Computed values

* MgBi2O6 in P42/mnm, +0.5% biaxial strain in the (001) plane: DFT-LDA (remark: doubtful: the k-points may have missed a band edge, or a crossing of bands) calculated band gap 0.18 eV; vs measured: unstrained MgBi2O6 (P42/mnm): optical gap = 1.8 eV (diffuse reflectance)
* V4C3O in Cmmm: r2SCAN meta-GGA density of states within about 0.2 eV of the Fermi level 0.457 states/eV per atom
* Pb2CuAs3 in Cc: r2SCAN meta-GGA volume 27.5 Å³ per atom
* Mn2As in P4/nmm: AM05 density of states within about 0.2 eV of the Fermi level 0.652 states/eV per atom, spin polarisation near the Fermi level -28.61 %, largest spin moment on one atom 2.847 μB; vs measured: ordered moment = 3.7 μB (for Mn, site I, neutron diffraction)
* elpasolite AlK2NaF6: MS-B86bl formation energy -3.07 eV per atom
* InNi2La in R-3m: vdW-DF-C09 volume 19.2 Å³ per atom
* Cd5Pt in P-6m2: r2SCAN meta-GGA volume 19.9 Å³ per atom
* Si2GeSn in Fmm2, at 3 GPa: DFT (PBEsol) calculated band gap 0.00 eV
* HgCdSe2 in R3m: r2SCAN meta-GGA density 6.696 g/cm³, mean distance to the nearest neighbour 2.664 Å, lattice constant a 4.357 Å, lattice constant c 42.62 Å, mean distance from the Se site to its 4 nearest neighbours 2.667 Å
* Mg3CaSe4 in Cm, pressurized to 1 GPa: evGW0@PBEsol calculated smallest direct gap 3.182 eV
* SnAu in I4/mmm: WC calculated band gap 0.00 eV; vs measured: SnAu (B8_1, P63/mmc): band gap = 0 eV (a metal, no gap)
* CaSr2SSe2 in C2/c: revTPSS hole mass (harmonic mean over directions) 0.497 m_e
* Cd8S6TeSe in Pm: vdW-DF3-opt1 formation energy -0.63 eV per atom
* AgCoP in P4/nmm: HSE06 hybrid DFT (remark: without LO-TO splitting) highest zone-center phonon 359 cm⁻¹
* BaCa2LaCu in P4/mmm: MACE-MPA-0 (machine-learned potential) (remark: without LO-TO splitting) highest zone-center phonon 189 cm⁻¹
* Sn8RuMn3 in P422: MS2 density of states within about 0.4 eV of the Fermi level 0.511 states/eV per atom, spin polarisation near the Fermi level -10.54 %, largest spin moment on one atom 3.456 μB
* Ga2Ni9Ge in P-3m1: HISS (remark: doubtful) volume 11.2 Å³ per atom
* PbSnAu2Ag2O4 in C2: DFT (PBEsol) bulk modulus 60 GPa
* Cd3BeSe2Te2 in Pmm2: TM volume 28.0 Å³ per atom
* Rh9Ta2Zr in P-3m1: r2SCAN meta-GGA volume 14.7 Å³ per atom
* Si2Ge3C in Imm2, pressurized to 10 GPa: r2SCAN meta-GGA lattice constant a 3.570 Å, lattice constant b 10.85 Å, lattice constant c 5.104 Å, density 4.806 g/cm³, mean distance to the nearest neighbour 2.088 Å, shortest distance from C to its first shell of neighbours 1.956 Å
* Ru2HfGe in Fm-3m: rev-vdW-DF2 density of states within about 0.2 eV of the Fermi level 0.106 states/eV per atom
* BiNiY in P63/mmc: r2SCAN meta-GGA (remark: without LO-TO splitting) highest zone-center phonon 211 cm⁻¹
* HgCd3STe3 in P3m1, -1.5% [11-20] uniaxial strain: HSE06 hybrid DFT calculated smallest direct gap 0.308 eV